Computed values

SiC (F-43m, No. 216), P substituting for C at the Si core of a 30° Shockley partial, Burgers vector 1/6⟨112⟩, line along ⟨110⟩, glide plane (111), core structure: glide set, with its core atoms paired along the line, one defect per 12.3 Å of line by dielectric-dependent r2SCAN hybrid on r2SCAN geometries (remark: the same calculation in r2SCAN missed its lab check in Si) => defect–dislocation binding energy for q = +1, positive for attraction 1.00 eV
Ta (Im-3m, No. 229), oxygen interstitial at a 71° mixed dislocation with Burgers vector b = 1/2⟨111⟩, Burgers vector 1/2⟨111⟩, line along ⟨111⟩, glide plane (110), one defect per 8.5 Å of line by r2SCAN on PBEsol geometries (remark: this method missed its lab check) => dislocation binding energy E_b (E_b > 0 means attraction) 0.21 eV
Si (Fd-3m, No. 227), substitutional Al on the Si site at a perfect screw dislocation, Burgers vector 1/2⟨110⟩, line along ⟨110⟩, core structure: glide set, reconstructed with a double period, one defect per 15.4 Å of line by HSE06 on r2SCAN geometries (remark: the same calculation in r2SCAN missed its lab check) => defect–dislocation binding energy for q = -1, positive for attraction 0.36 eV
AlN (P63mc, No. 186), C_i at the threading screw dislocation (b = c), Burgers vector [0001], line along [0001], lowest core structure found, one defect per 10.0 Å of line by r2SCAN meta-GGA (remark: this method missed its lab check in Si; the core shifts or is rebuilt, so it depends on the defects' spacing) => defect–dislocation binding energy for q = 0, positive for attraction 5.88 eV, defect–dislocation binding energy for q = +2, positive for attraction 6.04 eV, defect–dislocation binding energy for q = +1, positive for attraction 5.86 eV, defect–dislocation binding energy for q = -1, positive for attraction 6.00 eV, defect–dislocation binding energy for q = -2, positive for attraction 6.71 eV
BP (F-43m, No. 216), N substituting for P at the B core of a 30° Shockley partial, Burgers vector 1/6⟨112⟩, line along ⟨110⟩, glide plane (111), core structure: glide set, with its core atoms paired along the line, one defect per 12.8 Å of line by HSE06 on r2SCAN geometries (remark: the same calculation in r2SCAN missed its lab check in Si) => defect–dislocation binding energy for q = 0, positive for attraction 0.65 eV
GaN (P63mc), Sc on Ga's site at the threading screw (c-type) dislocation, Burgers vector [0001], line along [0001], lowest core structure found, one defect per 10.4 Å of line by dielectric-dependent r2SCAN hybrid on r2SCAN geometries (remark: the same calculation in r2SCAN missed its lab check in Si) => defect–dislocation binding energy for q = 0, positive for attraction 0.92 eV
BAs (F-43m, No. 216), Fe substituting for B at the As core of a 90° Shockley partial, Burgers vector 1/6⟨112⟩, line along ⟨110⟩, glide plane (111), core structure: glide set, with the double-period reconstruction, one defect per 13.5 Å of line by dielectric-dependent r2SCAN hybrid on r2SCAN geometries (remark: the same calculation in r2SCAN missed its lab check in Si; the core shifts or is rebuilt, so it depends on the defects' spacing; includes the potential of a charged line, which depends on the cell) => E_bind to the dislocation, positive when bound, E_F at 46% of E_g from the valence band maximum, q_core = -2 and q_bulk = -1 2.97 eV
GaP (F-43m, No. 216), substitutional Si on the P site at the P core of the undissociated 60° dislocation, Burgers vector 1/2⟨110⟩, line along ⟨110⟩, glide plane (111), core structure: glide set, with a 5/7 ring and a single period, one defect per 15.4 Å of line by r2SCAN meta-GGA (remark: this method missed its lab check in Si; includes the potential of a charged line, which depends on the cell) => E_b to the dislocation (E_b > 0 attractive), E_F at midgap, q_core = +1, q_bulk = -1 0.80 eV, defect–dislocation binding energy for q = -1, positive for attraction 0.34 eV
Ag (Fm-3m), Re on Ag's site at the 1/2⟨110⟩ edge dislocation, Burgers vector 1/2⟨110⟩, line along ⟨112⟩, glide plane (111), one defect per 9.9 Å of line by r2SCAN on PBEsol geometries (remark: this method missed its lab check; only the best place tried, as it's hardly bound or is repelled) => dislocation binding energy E_b (E_b > 0 means attraction) -0.03 eV
Cu (Fm-3m), Bi on Cu's site at the 1/2⟨110⟩ 60° dislocation, Burgers vector 1/2⟨110⟩, line along ⟨110⟩, glide plane (111), one defect per 7.6 Å of line by RPBE on PBEsol geometries (remark: the same calculation in r2SCAN missed its lab check) => dislocation binding energy E_b (E_b > 0 means attraction) 0.61 eV
GaAs (F-43m, No. 216), H_i at the Ga-terminated core of the Lomer dislocation, Burgers vector 1/2⟨110⟩, line along ⟨110⟩, glide plane (001), core structure: 5/7 ring, one defect per 16.0 Å of line by HSE06 on r2SCAN geometries (remark: the same calculation in r2SCAN missed its lab check in Si; includes the potential of a charged line, which depends on the cell; the crystal between the cell's cores is strongly sheared) => defect–dislocation binding energy for q = +1, positive for attraction 1.62 eV
Ge (Fd-3m, No. 227), S substituting for Ge at the Lomer dislocation, Burgers vector 1/2⟨110⟩, line along ⟨110⟩, glide plane (001), core structure: 5/7 ring, one defect per 16.1 Å of line by HSE06 on r2SCAN geometries (remark: the same calculation in r2SCAN missed its lab check in Si; may be much too strong, as the cell's other dislocations add to the shear; an electronic state is unsure; the crystal between the cell's cores is strongly sheared) => dislocation binding energy for a Fermi level 0.05 eV above the valence band maximum, positive if attractive 1.08 eV, dislocation binding energy for a Fermi level 0.14 eV above the valence band maximum, positive if attractive 1.08 eV